DFT results

fragmentation of gaseous CoF(NH$_2$)⁺ to Co(NH$_2$)⁺ and a neutral F atom by ωB97M-V//ωB97X-D3(BJ) (remark: not checked against measurements; a ground state's spin is unsure) -> energy of dissociation at 0 K 3.37 eV
the gas-phase dissociation MnCl3⁻ → MnCl2 + Cl⁻ by ωB97M-V//ωB97X-D3(BJ) (remark: not checked against measurements) -> energy of dissociation at 0 K 2.77 eV
gas-phase dissociation GeMeBr2⁻ → GeMeBr + Br⁻ by ωB97M-V//ωB97X-D3(BJ) (remark: not checked against measurements) -> energy of dissociation at 0 K 1.73 eV
gas-phase dissociation Ag(Me-amd)⁻ (rearranged) → Ag⁻ + Me-amd, Me-amd: N,N'-dimethylacetamidinato by ωB97M-V//ωB97X-D3(BJ) (remark: not checked against measurements) -> energy of dissociation at 0 K 1.76 eV
gas-phase dissociation SrMe⁺ → Sr + CH3⁺ by ωB97M-V//ωB97X-D3(BJ) (remark: not checked against measurements) -> energy of dissociation at 0 K 6.01 eV
gas-phase dissociation Si(vinyl)Cl⁺ → Si(vinyl) + Cl⁺ by ωB97M-V//ωB97X-D3(BJ) (remark: not checked against measurements) -> energy of dissociation at 0 K 9.05 eV
gas-phase dissociation AlCl3(NMe3)⁻ (in loosely held pieces) → AlCl3⁻ + NMe3 by ωB97M-V//ωB97X-D3(BJ) (remark: not checked against measurements) -> energy of dissociation at 0 K 0.88 eV
reaction AlCl3⁺(g) → AlCl2(g) + Cl⁺(g) by ωB97M-V//ωB97X-D3(BJ) (remark: not checked against measurements) -> energy of dissociation at 0 K 6.61 eV
fragmentation of gaseous SnH$_2$(CF$_3$)⁺ to SnH(CF$_3$)⁺ and a neutral H atom by ωB97M-V//ωB97X-D3(BJ) (remark: not checked against measurements) -> energy of dissociation at 0 K 2.88 eV
gas-phase dissociation BCl2(NEtMe)⁺ → BCl2⁺ + NEtMe by ωB97M-V//ωB97X-D3(BJ) (remark: not checked against measurements) -> energy of dissociation at 0 K 3.62 eV
gas-phase dissociation SnCl4(NHMe2)⁺ (in loosely held pieces) → SnCl3(NHMe2)⁺ + Cl by ωB97M-V//ωB97X-D3(BJ) (remark: not checked against measurements) -> energy of dissociation at 0 K 1.44 eV
fragmentation of gaseous CFBr$_2$I⁺ to CFBr$_2$⁺ and a neutral I atom by ωB97M-V//ωB97X-D3(BJ) (remark: not checked against measurements) -> energy of dissociation at 0 K 0.07 eV
GeClI$_3$⁻(g) → GeClI$_2$⁻(g) + I(g) by ωB97M-V//ωB97X-D3(BJ) (remark: not checked against measurements) -> energy of dissociation at 0 K 0.99 eV
the gas-phase dissociation tBuNH2⁺ → CH3C(CH2)(CH3)NH2 + H⁺, parent molecule: tert-butylamine by ωB97M-V//ωB97X-D3(BJ) (remark: not checked against measurements) -> energy of dissociation at 0 K 9.24 eV
the gas-phase dissociation AuI⁻ → Au + I⁻ by ωB97M-V//ωB97X-D3(BJ) (remark: not checked against measurements) -> energy of dissociation at 0 K 1.32 eV
the gas-phase dissociation SiMe(NH2)3⁺ → SiMe(NH2)2 + NH2⁺ by ωB97M-V//ωB97X-D3(BJ) (remark: not checked against measurements) -> energy of dissociation at 0 K 7.47 eV
unimolecular decomposition InH(OH)⁻ → OH + InH⁻ in vacuum by ωB97M-V//ωB97X-D3(BJ) (remark: not checked against measurements) -> energy of dissociation at 0 K 3.88 eV
MoSF$_2$⁻(g) → MoSF⁻(g) + F(g) by ωB97M-V//ωB97X-D3(BJ) (remark: not checked against measurements; a ground state's spin is unsure) -> energy of dissociation at 0 K 5.81 eV
the gas-phase dissociation Ir(acac)(C2H4)⁻ → Ir(C2H4)⁻ + acac, acac: acetylacetonato by ωB97M-V//ωB97X-D3(BJ) (remark: not checked against measurements; a ground state's spin is unsure; spin-contaminated) -> energy of dissociation at 0 K 4.42 eV
gas-phase dissociation Zr(NMe2)⁺ (rearranged) → Zr + NMe2⁺ by ωB97M-V//ωB97X-D3(BJ) (remark: not checked against measurements; an atom's spin-orbit lowering may be too small; a ground state's spin is unsure; the ion is taken intact, though it has a lower isomer) -> energy of dissociation at 0 K 6.50 eV
gas-phase dissociation V(NMe2)4⁻ → V(NMe2)3 + NMe2⁻ by ωB97M-V//ωB97X-D3(BJ) (remark: not checked against measurements) -> energy of dissociation at 0 K 3.14 eV
the gas-phase dissociation GeH2(SMe2)⁺ → GeH2⁺ (as loosely held pieces) + Me2S by ωB97M-V//ωB97X-D3(BJ) (remark: not checked against measurements) -> energy of dissociation at 0 K 2.43 eV
gas-phase dissociation AcOEt⁻ (in loosely held pieces) → CH3CH2OCO⁻ + CH3, parent molecule: ethyl acetate by ωB97M-V//ωB97X-D3(BJ) (remark: not checked against measurements; the ion is at best metastable) -> energy of dissociation at 0 K 2.32 eV
WH$_3$⁻(g) → WH$_2$⁻(g) + H(g) by ωB97M-V//ωB97X-D3(BJ) (remark: not checked against measurements) -> energy of dissociation at 0 K 3.07 eV
AgCl(N$_2$)⁺ → Cl⁺ + Ag(N$_2$) in the gas phase by ωB97M-V//ωB97X-D3(BJ) (remark: not checked against measurements; a ligand is only loosely held, with no true bond) -> energy of dissociation at 0 K 7.07 eV
gas-phase dissociation (SiMe2OMe)2O⁺ (rearranged) → CH3OSi(CH3)2OSi(CH3)2OCH2⁺ (rearranged) + H, parent molecule: 1,3-dimethoxytetramethyldisiloxane by ωB97M-V//ωB97X-D3(BJ) (remark: not checked against measurements) -> energy of dissociation at 0 K 1.20 eV
gas-phase dissociation Co(SiCl3)⁺ (rearranged) → Co⁺ + SiCl3 by ωB97M-V//ωB97X-D3(BJ) (remark: not checked against measurements; a ground state's spin is unsure) -> energy of dissociation at 0 K 2.11 eV
gas-phase dissociation AlF3(SMe2)⁺ (in loosely held pieces) → AlF3 + Me2S⁺ by ωB97M-V//ωB97X-D3(BJ) (remark: not checked against measurements) -> energy of dissociation at 0 K 0.29 eV
SiF$_2$I$_2$⁻(g) → SiF$_2$I⁻(g) + I(g) by ωB97M-V//ωB97X-D3(BJ) (remark: not checked against measurements) -> energy of dissociation at 0 K 1.50 eV
gas-phase dissociation GaH(OEt)⁺ → GaH⁺ + OEt by ωB97M-V//ωB97X-D3(BJ) (remark: not checked against measurements; a structure keeps a stray imaginary mode) -> energy of dissociation at 0 K 3.76 eV
the gas-phase dissociation CH3CO⁻ → CMe⁻ + O, parent molecule: acetyl radical by ωB97M-V//ωB97X-D3(BJ) (remark: not checked against measurements) -> energy of dissociation at 0 K 7.73 eV
gas-phase dissociation GeCl4(py)⁺ (in loosely held pieces) → GeCl4 + pyridine⁺, py: pyridine by ωB97M-V//ωB97X-D3(BJ) (remark: not checked against measurements; DFT may falsely share the charge between the ion's pieces) -> energy of dissociation at 0 K 0.35 eV